DFT results

At the r²SCAN on r²SCAN+rVV10 geometries level, a C atom (bonded to H and 2 C, and to 2 Mo of the surface) of intact adsorbed PhSH on adsorbate-free Mo(110) (adsorbed at an areal density of 0.89/nm²) (remark: at best metastable, as a reacted form is lower) shows a Q_Bader of C (ground state) of -0.26 e, a QTAIM charge of C in the presence of the core hole, including the hole's charge of -1.22 e and a screening electrons gained by the adsorbate with the core hole (Bader count, which overstates charge transfer) of 0.84.

At the harmonic transition-state theory on rev-vdW-DF2 level, the reaction SiClN(CH3)2* → SiN(CH3)2* + Cl* on Ni-terminated δ-Ni2Si(100) (axes b < a < c) (remark: this method missed its lab check on barriers) shows a log10(kf/s⁻¹) at 200 °C of 9.9, a log10(kf/s⁻¹) at 300 °C of 10.6, a log10(kf/s⁻¹) at 400 °C of 11.1 and a log10(k_rev/s⁻¹) at 300 °C, per site at unit coverages of 10.3.

At the RPBE + defect scattering theory level, a V_Al center in Al2Ti [Cmmm] (Al at 4j, with b > a) (remark: not checked against measurements) shows a Tr(Δρ0)/(3c) (c → 0) of 27.1 μΩ cm per at.%.

According to r²SCAN+rVV10, the reaction Mo(CO)6 → MoC6O6(NH2)* (in which the surface's Si-N bond parts, with what it took from the surface in brackets) at a full inhibitor layer of acetylacetone (enol) (bound by Hacac + NH2* → C5H7O2* + NH3; 3.4 per nm²) on a-Si3N4 with 4.3 NH2/nm² and 4.3 NH/nm² (A = 1.16 nm² per cell) (remark: not checked against measurements; from a constrained structure, not a true saddle; its edge-sharing tetrahedra may be unusually reactive; one patch of a glass that a learned potential made; the slab has a lower form) has an ETS − E(separated reactants) of 3.88 eV, a ΔE‡ (from the adsorbed state) of 4.39 eV and a change in transition-state energy on inhibition, inhibited minus uninhibited, most favourable site on each surface of 2.88 eV.

According to r²SCAN on r²SCAN+rVV10 geometries, a C atom (bonded to 2 H and 2 C; 2.0 Å above the adsorbate-free surface's top heavy atom) of intact adsorbed HexSH on hydroxylated monoclinic HfO2(-111) surface (2.3 terminal OH/nm², 2.3 bridging OH/nm²) (adsorbed at an areal density of 0.76/nm²) has a Q_Bader of C (ground state) of 0.10 e, a QTAIM charge of C in the presence of the core hole, including the hole's charge of -1.02 e and a screening electrons gained by the adsorbate with the core hole (Bader count, which overstates charge transfer) of 0.12.

According to PBEsol, the Al vacancy on Al/V-terminated D022 Al3V(112) (unreconstructed) (remark: the same calculation in r2SCAN missed its lab check on pure metals' adatoms; its lowest form is V vacancy plus V on Al's site; uses lower magnetic states in which it wasn't relaxed; this ideal face wouldn't be stable in equilibrium) has an energy barrier to migration parallel to [11-1] of 1.59 eV, an E_f + Em, diffusion ∥ [11-1], stoichiometric, 300 °C of 2.80 eV, a migration barrier along [11-1] relative to the lowest metastable state on the path of 1.03 eV, an energy barrier to migration at right angles to [11-1] of 1.35 eV, an Arrhenius activation energy for diffusion (formation + migration) at right angles to [11-1], stoichiometric material at 300 °C of 2.55 eV and a barrier height for diffusion across [11-1] (lowest metastable state on the path taken as zero) of 0.78 eV.

At the RPBE level, an N dangling bond (backed by two Al and one Ga) near the interface of Si3N4 on the polar faces of Al0.25Ga0.75N (0.8 Å into the Al0.25Ga0.75N from interface 2, the N face, (000-1), of Al0.25Ga0.75N against Si3N4, total charge 0, reaction: N• + H2 → N-H + H) (remark: one path at one site in one model; the released atom ends up bonded, not free; the start is hardly a minimum; the H2 is bound to the site; not checked against measurements) shows a relative energy of the initial state (zero: separated neutral dangling bond and H2 gas molecule) of 0.78 eV.

According to r²SCAN molecular dynamics, the recoil ejection of O from the surface of rearranged form of amorphous SiO2 with OH (PKA: O with 2 O–Si bonds to the surface, depth from topmost atom: 1.59 Å, E_PKA = 12.58 eV, direction: outward normal, cell: 1.45 nm², temperature: 0 K, one trajectory) (remark: a learned potential made the glass) has an E⊥(O) at t = 56.79 fs of 1.36 eV, an E⊥(O) at t = 68.79 fs of 1.28 eV, an E⊥(O) at t = 82.29 fs of 1.25 eV and an E⊥(O) at t = 94.29 fs of 1.22 eV.

At the r2SCAN level, an added Ru atom in a-SiCN:H (H content 21 at.%) (charge state +3, averaged over the lowest-energy site in each cell) (remark: the glass is a bond-switching model; the guest binds to a flaw of the glass in some cells) shows a Bader effective charge of Ru, positive for electron loss of 0.27 e and a total magnetization of 1 μ_B.

According to r²SCAN+rVV10, the etch step *CuI + *I → CuI2(g) (the Cu is an adatom, and takes I from the terrace) on (100) surface of copper carrying 1.0 I per nm² on the terrace (surface area of 1.01 nm² per cell) has a ΔZPE‡ of 0.00 eV.

At the transition-state theory on optB88-vdW//r²SCAN+rVV10 level, butanethiol adsorbed on clean iridium (111) surface (10 Pa gas pressure, 1.02 nm² cell) (remark: not checked against measurements) shows a log10 of the equilibrium site occupancy (fraction of sites) by the intact molecule at 250 °C, neglecting reactions of 0.0.

At the ωB97M-V//ωB97X-D3(BJ) level, the gas-phase ion-pair formation e⁻ + BuPO3H2 → nBu⁺ (rearranged) + PO(OH)2⁻ + e⁻ (parent molecule: butylphosphonic acid) (remark: not checked against measurements) shows a minimum energy thermochemically required for the reaction at 0 K of 8.43 eV.

According to r2SCAN, an O atom (bonded to 2 In, 1 Ga and 1 Zn at 2.02 to 2.15 Å) in non-crystalline InGaZnO4 formed by cooling at 270 kelvin per picosecond (undefected host, quenched structure no. 3) (remark: such values missed their lab check; a learned potential made the glass) has an electric quadrupole coupling constant C_Q of the O-17 nucleus of -2.95 MHz and an electric field gradient asymmetry parameter of 0.72.

According to rev-vdW-DF2, the dissociation of adsorbed MoO2Br2 into adsorbed MoO2Br and Br on O-covered, Si-terminated tetragonal MoSi2(112) (12.1 O nm⁻²) (in-plane cell area 1.24 nm²) (remark: this method missed its lab check on clean surfaces' barriers; the surface itself rearranges; the layer has a lower arrangement that the search missed; the layer rearranges into a higher form than its reference, and a lower one may exist; may include a further rebuilding of the surface) has a reverse reaction barrier with respect to separately adsorbed products of 1.74 eV.

At the HSE06 on r²SCAN geometries level, a Zn atom (bonded to 4 O; 2.42 Å from the defect) at an O vacancy holding two H (charge 0; as two H on metals; the missing O was bonded to 3 In; nearest metals In at 2.0 Å, In at 2.4 Å, In at 2.5 Å, In at 2.6 Å and In at 3.1 Å) in amorphous In-Ga-Zn-O (In:Ga:Zn = 5:1:6) (remark: such values missed their lab check; a learned potential made the glass; includes a lasting rearrangement of the glass) shows a ⁶⁷Zn C_Q of 23.8 MHz.

At the r2SCAN level, the V_Rh–N complex in rhodium aluminide [Pm-3m] (remark: not checked against measurements) shows a log10 of the vacancy concentration per host atom required to trap 50% of the N at 100 °C of -32.7, a log10 of the vacancy concentration per host atom required to trap 50% of the N at 400 °C of -18.2 and a log10 of the vacancy concentration per host atom required to trap 50% of the N at 800 °C of -11.5.

According to r²SCAN on r²SCAN+rVV10 geometries, a surface Ga atom (bonded to 4 N, and to Mo of the adsorbate; 1.2 Å below the adsorbate-free surface's top heavy atom) beside the adsorbed product of the step MoO2Cl2 → MoO2Cl* + Cl* on bare, unpassivated (10-10) GaN (adsorbed at an areal density of 1.01/nm²) (remark: the product may have lower forms) has a Q_Bader of Ga (ground state) of 1.53 e and a QTAIM charge of Ga in the presence of the core hole, including the hole's charge of 1.84 e.

At the r2SCAN level, Si migration by the vacancy mechanism in TiC [Fm-3m] (on Ti's site, paired with a vacancy of Ti) shows a Bader charge of Si in the lowest-energy configuration of 2.52 e, a local magnetic moment on Si in the most stable configuration of 0.0 μ_B, a relaxation volume in the lowest-energy state of -3.3 Å³ and a closest Si-C contact in the lowest-energy structure of 1.90 angstrom.

According to harmonic transition-state theory on RPBE//rev-vdW-DF2, the splitting of surface-bound AlF into adsorbed aluminum and fluorine atoms on Ru(0001) has a log10(kf/s⁻¹) at 200 °C of -9.2, a log10(kf/s⁻¹) at 300 °C of -5.4, a log10(kf/s⁻¹) at 400 °C of -2.7, a log10(k_rev/s⁻¹) at 300 °C, per site at unit coverages of 11.7 and a log10 of the probability of reaction per surface impingement from the gas at 300 °C of -0.1.

At the PBEsol + Boltzmann transport with electron-phonon scattering level, MgHg2 [I4/mmm] (remark: the same calculation in r2SCAN missed its lab check) shows an electron-phonon resistivity at 295 K along [100] of 10.6 μΩ cm, a ρc(295 K), phonon-limited of 17.6 μΩ cm, a resistivity due to phonon scattering at T = 295 K (1/σ_avg, with σ averaged over directions) of 12.2 μΩ cm and an electron mean free path λ at 295 K, from the ρλ product and the phonon-limited resistivity of 10.5 nm.

According to optB88-vdW//rev-vdW-DF2, the reaction Co(Me-amd)2* → Co(CH3NC(CH3)NCH2)(Me-amd)* + H* on Co/Si-terminated CoSi(100) (Me-amd: N,N'-dimethylacetamidinate) (remark: this method puts whole depositions too far uphill) has an energy of reaction with all species adsorbed separately of 0.30 eV.

According to r²SCAN+rVV10, CH4 adsorbed on bare rutile TiO2(110) (coverage 0.87 per nm², intact) (remark: depends on the slab's thickness) has an adsorption energy, negative when adsorption is favourable of -0.30 eV.

At the LAK on r²SCAN geometries level, an H atom (neighbours Ga at 1.64 Å (which has 3 O), Zn at 1.80 Å (4 O); nearest O at 2.60 and 2.60 Å) at an O vacancy holding one H (charge 0; as H on metal; the missing O was bonded to 1 In, 1 Ga and 1 Zn; nearest metals Zn at 1.9 Å, Ga at 1.9 Å, In at 2.2 Å, Ga at 3.3 Å and Ga at 3.8 Å) in amorphous In-Ga-Zn-O (In:Ga:Zn = 3:2:1) (remark: not checked against measurements; a learned potential made the glass; this form is never the stable one in HSE06) shows an isotropic ¹H HFCC of 38.1 MHz, a principal value of A(¹H) with the smallest magnitude of 36.3 MHz, a principal value of A(¹H) with the second-largest magnitude of 36.5 MHz and a ¹H hyperfine interaction along the principal axis of strongest coupling of 41.5 MHz.

According to PBEsol on r²SCAN+rVV10 geometries, an unsupported 2-cation-layer (010) slab cleaved from ferroelectric o-ZrO2 (Pca21) (polar axis along c, 2 O per surface replaced by 2 F each, per 27 Å² cell) (remark: not checked against measurements; the film left that phase as it relaxed, and what it became depends on the search) has an area-normalized excess energy ΔE/2A (average of both faces, relative to the crystal and free HF and H2O at 0 K) of -1.333 J m⁻², an energy with respect to the bulk monoclinic (P21/c) phase and isolated HF and H2O molecules at 0 K of -1063.0 meV per cation and an absolute difference in E_vac between the top and bottom surfaces of 0.00 eV.